With PBEsol, we obtain for Al3Ga2InSb6 (No. 156) (-2% biaxial strain in the (11-20) plane) a lowest optical phonon frequency at Γ (imaginary shown as negative) of 25.70 cm^-1.
Calculations on In3GaAsPSb2 (Cm) with LDA yield a formation energy referenced to the Cm phases of In3GaAs2Sb2 and In3GaP2Sb2 of -1.088 meV per atom.
With PBEsol, we obtain for GdSiO (No. 12) a hole effective mass (harmonic mean over directions) of 0.945 m_e, a Voigt–Reuss–Hill shear modulus of 65.65 GPa, an E_VRH of 163.6 GPa, a largest atomic spin magnetic moment of 6.800 Bohr magnetons, a polycrystalline Poisson's ratio ν (Hill average) of 0.246 and a polycrystalline longitudinal sound velocity of 5.506 km s⁻¹.
With MACE-MPA-0 (machine-learned potential), we obtain for CdPtW (No. 129) a lowest optical phonon frequency at Γ (imaginary shown as negative) of 12.21 cm^-1.
Calculations on Sc3C (No. 193) (on the lattice of Sc3O) with HSE12 yield a computed bandgap energy of 0.00 eV.
Calculations on wolframite WNiO4 (+1.5% biaxial strain in the (100) plane) with SevenNet-l3i5 (machine-learned potential) (remark: not the ground state) yield a strain energy per atom of 3.473 meV per atom and a mean in-plane stress σ∥ (positive = tensile) of 3.299 GPa.
Calculations on Sc2HfCdC (P4/mmm) with PBEsol yield a product of resistivity and electron mean free path in the ab plane of 32.79 10⁻¹⁶ Ω m², a product of resistivity and electron mean free path along the c direction of 32.99 10⁻¹⁶ Ω m², a polycrystalline Poisson's ratio ν (Hill average) of 0.204, a polycrystalline longitudinal sound velocity of 5.675 km s⁻¹, an aggregate shear-wave velocity VS of 3.461 km s⁻¹ and a Debye temperature ΘD from the average sound velocity of 434.0 K.
With MACE-MPA-0+D3(BJ) (machine-learned potential), we obtain for SnInAgTe4 (No. 82) a B0 of 29 GPa.